Computed values

| compound | space group | system | functional | remark | result |
|---|---|---|---|---|---|
| HfC | Fm-3m, no. 225 | nickel impurity atoms dissolved, rich limits from the elemental reference phases or the onset of spontaneous vacancy formation, neglecting secondary compound phases | r²SCAN | not checked against measurements | equilibrium activation energy of diffusion as an interstitial, from its most stable site (Hf-rich) 3.99 eV; equilibrium activation energy of diffusion as an interstitial, from its most stable site (C-rich) 2.54 eV |
| NbN | P-6m2 | dissolved Au, rich limits set by the pure elements or spontaneous vacancies, ignoring other compounds | optB86b-vdW on r2SCAN geometries | not checked against measurements | equilibrium activation energy of diffusion as an interstitial, from its most stable site (Nb-rich) 9.79 eV; equilibrium activation energy of diffusion as an interstitial, from its most stable site (N-rich) 12.46 eV |
| VN | P-6m2, no. 187 | molybdenum impurity atoms dissolved, rich limits from the elemental reference phases or the onset of spontaneous vacancy formation, neglecting secondary compound phases | PBEsol on r2SCAN geometries | not checked against measurements; this route is in doubt | equilibrium activation energy of diffusion as an interstitial, from its most stable site (V-rich) 12.04 eV; equilibrium activation energy of diffusion as an interstitial, from its most stable site (N-rich) 14.80 eV |
| ZrC | Fm-3m, no. 225 | tantalum impurity atoms dissolved, rich limits from the elemental reference phases or the onset of spontaneous vacancy formation, neglecting secondary compound phases | PBEsol on r2SCAN geometries | not checked against measurements | equilibrium activation energy of diffusion as an interstitial, from its most stable site (Zr-rich) 11.00 eV; equilibrium activation energy of diffusion as an interstitial, from its most stable site (C-rich) 11.97 eV |
| TaN | P-62m, no. 189 | iron impurity atoms dissolved, rich limits from the elemental reference phases or the onset of spontaneous vacancy formation, neglecting secondary compound phases | PBEsol on r2SCAN geometries | not checked against measurements; may not be converged with the cell's size; this route is in doubt | equilibrium activation energy of diffusion as an interstitial, from its most stable site (Ta-rich) 4.94 eV; equilibrium activation energy of diffusion as an interstitial, from its most stable site (N-rich) 7.63 eV |
| TiSi | Pnma, no. 62 | iron impurity atoms dissolved, rich limits from the elemental reference phases or the onset of spontaneous vacancy formation, neglecting secondary compound phases | RPBE on r2SCAN geometries | not checked against measurements | equilibrium activation energy of diffusion as an interstitial, from its most stable site (Ti-rich) 3.64 eV; equilibrium activation energy of diffusion as an interstitial, from its most stable site (Si-rich) 3.02 eV |
| TaC | Fm-3m, no. 225 | magnesium impurity atoms dissolved, rich limits from the elemental reference phases or the onset of spontaneous vacancy formation, neglecting secondary compound phases | r²SCAN | not checked against measurements | equilibrium activation energy of diffusion as an interstitial, from its most stable site (Ta-rich) 11.13 eV; equilibrium activation energy of diffusion as an interstitial, from its most stable site (C-rich) 11.76 eV |
| TiB2 | P6/mmm, no. 191 | germanium impurity atoms dissolved, rich limits from the elemental reference phases or the onset of spontaneous vacancy formation, neglecting secondary compound phases | RPBE on r2SCAN geometries | not checked against measurements; may not be converged with the cell's size; this route is in doubt | equilibrium activation energy of diffusion as an interstitial, from its most stable site (Ti-rich) 10.12 eV; equilibrium activation energy of diffusion as an interstitial, from its most stable site (B-rich) 9.20 eV |
| TiN | Fm-3m, no. 225 | chromium impurity atoms dissolved, rich limits from the elemental reference phases or the onset of spontaneous vacancy formation, neglecting secondary compound phases | r²SCAN | not checked against measurements | equilibrium activation energy of diffusion as an interstitial, from its most stable site (Ti-rich) 6.99 eV; equilibrium activation energy of diffusion as an interstitial, from its most stable site (N-rich) 9.20 eV |
| Nb2N | P-31m, no. 162 | iridium impurity atoms dissolved, rich limits from the elemental reference phases or the onset of spontaneous vacancy formation, neglecting secondary compound phases | RPBE on r2SCAN geometries | not checked against measurements; a lower, disordered structure isn't counted; this route is in doubt | equilibrium activation energy of diffusion as an interstitial, from its most stable site (Nb-rich) 3.90 eV; equilibrium activation energy of diffusion as an interstitial, from its most stable site (N-rich) 5.12 eV |
| MoP | P-6m2, no. 187 | iridium impurity atoms dissolved, rich limits from the elemental reference phases or the onset of spontaneous vacancy formation, neglecting secondary compound phases | PBEsol on r2SCAN geometries | not checked against measurements | equilibrium activation energy of diffusion as an interstitial, from its most stable site (Mo-rich) 5.80 eV; equilibrium activation energy of diffusion as an interstitial, from its most stable site (P-rich) 7.32 eV |
| HfN | Fm-3m, no. 225 | iron impurity atoms dissolved, rich limits from the elemental reference phases or the onset of spontaneous vacancy formation, neglecting secondary compound phases | PBEsol on r2SCAN geometries | not checked against measurements | equilibrium activation energy of diffusion as an interstitial, from its most stable site (Hf-rich) 4.46 eV; equilibrium activation energy of diffusion as an interstitial, from its most stable site (N-rich) 6.04 eV |
| Hf | P6_3/mmc, no. 194 | beryllium impurity atoms dissolved | PBEsol on r2SCAN geometries | the same calculation in r2SCAN missed its lab check | equilibrium activation energy of diffusion as an interstitial, from its most stable site 1.82 eV |